First-principles data

Be3CdS3Se in R3m, rhombohedral was studied in PET-MAD-S 1.6+D3(BJ) (machine-learned potential), where its shear modulus (Hill average) equals 40.78 GPa, its Young's modulus (Hill average) equals 104.3 GPa, its elastic constant C11 equals 130.1 GPa, its elastic constant C12 equals 41.64 GPa, its elastic constant C13 equals 46.48 GPa and its elastic constant C33 equals 189.9 GPa.

YVN2 in P63/mmc, hexagonal was studied in PET-OMat-S (machine-learned potential), where its shear modulus (Hill average) equals 138.1 GPa, its Young's modulus (Hill average) equals 336.6 GPa, its elastic constant C11 equals 379.9 GPa, its elastic constant C12 equals 97.16 GPa, its elastic constant C13 equals 96.98 GPa and its elastic constant C33 equals 460.0 GPa.

AlIn3Te4 in Pm-3m, cubic was studied in PET-OMAD-S (machine-learned potential), where its shear modulus (Hill average) equals 19.25 GPa, its Young's modulus (Hill average) equals 50.85 GPa, its highest zone-centre vibration of the computed cell equals 129.0 cm⁻¹, its energy of mixing from InTe and AlTe in the Fm-3m structure equals 25.40 meV/atom, its Poisson's ratio (Hill average) equals 0.321 and its longitudinal speed of sound in a polycrystal equals 3.338 km/s.

Within DFT-PBEsol, RbKTe in P4/nmm, tetragonal is found to have a shear modulus (Hill average) of 6.58 GPa, a Young's modulus (Hill average) of 16.94 GPa, an elastic constant C11 of 22.15 GPa, an elastic constant C12 of 5.16 GPa and an elastic constant C13 of 10.15 GPa.

Pt2SnSiS2 in P21, monoclinic was studied in PET-MAD-S 1.6 (machine-learned potential), where its shear modulus (Hill average) equals 75.15 GPa, its Young's modulus (Hill average) equals 188.6 GPa, its highest zone-centre vibration of the computed cell equals 378.7 cm⁻¹, its energy of mixing from PtSiS and PtSnS in the Pca21 structure equals 46.24 meV/atom, its Poisson's ratio (Hill average) equals 0.255 and its longitudinal speed of sound in a polycrystal equals 4.971 km/s.

Mo3RhAl4 in Cmmm, orthorhombic was studied in PET-OMat-S (machine-learned potential), where its shear modulus (Hill average) equals 63.34 GPa, its Young's modulus (Hill average) equals 169.2 GPa, its Poisson's ratio (Hill average) equals 0.335, its longitudinal speed of sound in a polycrystal equals 6.077 km/s, its transverse speed of sound in a polycrystal equals 3.026 km/s and its elastic Debye temperature equals 410.2 K.

LaSc2In2N5 in C2/m, monoclinic was studied in DFT-PBEsol, where its shear modulus (Hill average) equals 77.43 GPa, its Young's modulus (Hill average) equals 200.3 GPa, its Poisson's ratio (Hill average) equals 0.293, its longitudinal speed of sound in a polycrystal equals 6.290 km/s and its transverse speed of sound in a polycrystal equals 3.401 km/s.

Within rigid-ion Morse (force field), Ca3ZnO4 in Pm, monoclinic is found to have a shear modulus (Hill average) of 19.88 GPa, a Young's modulus (Hill average) of 55.52 GPa, a Poisson's ratio (Hill average) of 0.396, a longitudinal speed of sound in a polycrystal of 5.891 km/s, a transverse speed of sound in a polycrystal of 2.440 km/s and an elastic Debye temperature of 329.6 K.

Within rVV10, H2AlCl5 in P1 is found to have a shear modulus (Hill average) of 4.98 GPa, a Young's modulus (Hill average) of 12.47 GPa and a Poisson's ratio (Hill average) of 0.254.

HfMnAu4 in P4/mmm, tetragonal was studied in MACE-MPA-0 (machine-learned potential), where its shear modulus (Hill average) equals 43.56 GPa, its Young's modulus (Hill average) equals 119.2 GPa, its elastic constant C11 equals 164.3 GPa, its elastic constant C12 equals 142.3 GPa, its elastic constant C13 equals 121.5 GPa and its elastic constant C33 equals 280.7 GPa.

Within PET-OMat-S (machine-learned potential), In3Ga2Sb5 in R3m, rhombohedral is found to have a shear modulus (Hill average) of 19.62 GPa, a Young's modulus (Hill average) of 50.19 GPa, an elastic constant C11 of 67.67 GPa, an elastic constant C12 of 25.66 GPa, an elastic constant C13 of 19.79 GPa and an elastic constant C33 of 75.31 GPa.

In2GaPAs2 in P3m1, trigonal was studied in PET-OMat-S (machine-learned potential), where its shear modulus (Hill average) equals 28.50 GPa, its Young's modulus (Hill average) equals 72.46 GPa, its elastic constant C11 equals 95.38 GPa, its elastic constant C12 equals 32.95 GPa, its elastic constant C13 equals 28.29 GPa and its elastic constant C33 equals 105.5 GPa.

Within DFT-PBEsol, K3AuO in Pm-3m is found to have a shear modulus (Hill average) of 12.66 GPa, a Young's modulus (Hill average) of 31.68 GPa, an elastic constant C11 of 46.62 GPa, an elastic constant C12 of 8.49 GPa and an elastic constant C44 of 9.57 GPa.

Within DFT-PBEsol, Pb6S2Se3Te in P2/m, monoclinic is found to have a shear modulus (Hill average) of 29.97 GPa, a Young's modulus (Hill average) of 75.78 GPa, a Poisson's ratio (Hill average) of 0.264, a longitudinal speed of sound in a polycrystal of 3.380 km/s, a transverse speed of sound in a polycrystal of 1.913 km/s and an elastic Debye temperature of 208.0 K.

Ra2YPO6 in Fm-3m, cubic was studied in DFT (r2SCAN), where its shear modulus (Hill average) equals 90.18 GPa, its Young's modulus (Hill average) equals 227.4 GPa, its Poisson's ratio (Hill average) equals 0.261, its longitudinal speed of sound in a polycrystal equals 5.817 km/s and its transverse speed of sound in a polycrystal equals 3.309 km/s.

Within DFT-PBEsol, In3PAs2 in I-4m2, tetragonal is found to have a shear modulus (Hill average) of 27.92 GPa, a Young's modulus (Hill average) of 72.33 GPa, an elastic constant C11 of 102.2 GPa, an elastic constant C12 of 28.15 GPa, an elastic constant C13 of 46.70 GPa and an elastic constant C33 of 82.90 GPa.

La3Y3Bi3TeSe2 in Cm, monoclinic was studied in PET-MAD-S 1.6 (machine-learned potential), where its shear modulus (Hill average) equals 30.84 GPa, its Young's modulus (Hill average) equals 78.04 GPa, its highest zone-centre vibration of the computed cell equals 152.0 cm⁻¹, its energy of mixing from LaYBiTe and LaYBiSe in the R3m structure equals 5.505 meV/atom, its Poisson's ratio (Hill average) equals 0.265 and its longitudinal speed of sound in a polycrystal equals 3.678 km/s.

Within rVV10, ZrPt2S5Se in P3m1 is found to have a shear modulus (Hill average) of 29.74 GPa, a Young's modulus (Hill average) of 73.70 GPa, an elastic constant C11 of 156.5 GPa, an elastic constant C12 of 42.95 GPa, an elastic constant C13 of 20.95 GPa and an elastic constant C33 of 39.60 GPa.

Within PET-OMat-S (machine-learned potential), NbV2Si in Ama2, orthorhombic is found to have a shear modulus (Hill average) of 57.15 GPa, a Young's modulus (Hill average) of 154.3 GPa, a Poisson's ratio (Hill average) of 0.350, a longitudinal speed of sound in a polycrystal of 6.212 km/s, a transverse speed of sound in a polycrystal of 2.983 km/s and an elastic Debye temperature of 410.4 K.

Cd3Hg3Se2Te3S in Cm, monoclinic was studied in PET-OMAD-S (machine-learned potential), where its shear modulus (Hill average) equals 13.10 GPa, its Young's modulus (Hill average) equals 35.86 GPa, its highest zone-centre vibration of the computed cell equals 234.0 cm⁻¹, its energy of mixing from Cd3Hg3Se2Te4 and Cd3Hg3Se2S4 in the Cm structure equals 9.695 meV/atom, its Poisson's ratio (Hill average) equals 0.369 and its longitudinal speed of sound in a polycrystal equals 3.042 km/s.

Within PET-MAD-S 1.6 (machine-learned potential), InGaAl2Sb4 in Amm2 is found to have a shear modulus (Hill average) of 24.10 GPa, a Young's modulus (Hill average) of 61.78 GPa, a Poisson's ratio (Hill average) of 0.282, a Vickers hardness (empirical estimate) of 3.638 GPa, a longitudinal speed of sound in a polycrystal of 4.022 km/s and a transverse speed of sound in a polycrystal of 2.216 km/s.

Within DFT-PBEsol, In3Ga3AlAs7 in R3m, rhombohedral is found to have a shear modulus (Hill average) of 33.04 GPa, a Young's modulus (Hill average) of 84.15 GPa, an elastic constant C11 of 110.3 GPa, an elastic constant C12 of 39.70 GPa, an elastic constant C13 of 33.66 GPa and an elastic constant C33 of 123.2 GPa.

Within DFT-PBEsol, Pb3CdTe4 in Pmmm is found to have a shear modulus (Hill average) of 23.32 GPa, a Young's modulus (Hill average) of 59.91 GPa, a highest zone-centre vibration of the computed cell of 114.2 cm⁻¹, a Poisson's ratio (Hill average) of 0.284, a longitudinal speed of sound in a polycrystal of 3.087 km/s and a transverse speed of sound in a polycrystal of 1.695 km/s.

Within DFT-PBEsol, L12 TiNi3 in Pm-3m is found to have a shear modulus (Hill average) of 107.1 GPa, a Young's modulus (Hill average) of 275.2 GPa, an elastic constant C11 of 318.4 GPa, an elastic constant C12 of 161.5 GPa, an elastic constant C44 of 131.8 GPa and a Poisson's ratio (Hill average) of 0.285.

Within PET-OMAD-S+D3(BJ) (machine-learned potential), In2GaP2As in C2 is found to have a shear modulus (Hill average) of 31.52 GPa, a Young's modulus (Hill average) of 82.14 GPa, a highest zone-centre vibration of the computed cell of 354.4 cm⁻¹, an energy of mixing from Ga3P2As and In3P2As in the C222 structure of 7.861 meV/atom, a Poisson's ratio (Hill average) of 0.303 and a Vickers hardness (empirical estimate) of 4.760 GPa.

Cd5SSeTe3 in R3m, rhombohedral was studied in MACE-MPA-0 (machine-learned potential), where its shear modulus (Hill average) equals 12.85 GPa, its Young's modulus (Hill average) equals 34.53 GPa, its elastic constant C11 equals 58.15 GPa, its elastic constant C12 equals 27.45 GPa, its elastic constant C13 equals 23.62 GPa and its elastic constant C33 equals 65.23 GPa.

Within MACE-MPA-0 (machine-learned potential), Ti4CuAl3 in P4/mmm, tetragonal is found to have a shear modulus (Hill average) of 61.43 GPa, a Young's modulus (Hill average) of 158.3 GPa, an elastic constant C11 of 199.5 GPa, an elastic constant C12 of 69.17 GPa, an elastic constant C13 of 104.7 GPa and an elastic constant C33 of 165.1 GPa.

Within SevenNet-0 (machine-learned potential), CaCd3Zn in I4mm, tetragonal is found to have a shear modulus (Hill average) of 7.58 GPa, a Young's modulus (Hill average) of 21.41 GPa, an elastic constant C11 of 43.21 GPa, an elastic constant C12 of 39.44 GPa, an elastic constant C13 of 35.75 GPa and an elastic constant C33 of 57.18 GPa.

Within MACE-MPA-0 (machine-learned potential), SrZnOTe in P63mc, hexagonal is found to have a shear modulus (Hill average) of 20.44 GPa, a Young's modulus (Hill average) of 52.78 GPa, an elastic constant C11 of 82.51 GPa, an elastic constant C12 of 33.72 GPa, an elastic constant C13 of 22.82 GPa and an elastic constant C33 of 62.29 GPa.

Within PET-MAD-S 1.6+D3(BJ) (machine-learned potential), Bi3AsSe3Te3 in R3m, rhombohedral is found to have a shear modulus (Hill average) of 18.71 GPa, a Young's modulus (Hill average) of 47.58 GPa, an elastic constant C11 of 72.22 GPa, an elastic constant C12 of 22.40 GPa, an elastic constant C13 of 23.14 GPa and an elastic constant C33 of 41.32 GPa.

CuAg in Fd-3m, cubic was studied in EAM (force field), where its shear modulus (Hill average) equals 34.43 GPa, its Young's modulus (Hill average) equals 93.88 GPa, its elastic constant C11 equals 136.8 GPa, its elastic constant C12 equals 103.5 GPa, its elastic constant C44 equals 55.71 GPa and its Poisson's ratio (Hill average) equals 0.363.

Within PET-OMAD-S (machine-learned potential), Co4Si3Ge5 in P-43m, cubic is found to have a shear modulus (Hill average) of 57.36 GPa, a Young's modulus (Hill average) of 153.3 GPa, a highest zone-centre vibration of the computed cell of 318.7 cm⁻¹, an energy of mixing from CoSi2 and CoGe2 in the Fm-3m structure of 27.75 meV/atom, a Poisson's ratio (Hill average) of 0.336 and a longitudinal speed of sound in a polycrystal of 5.801 km/s.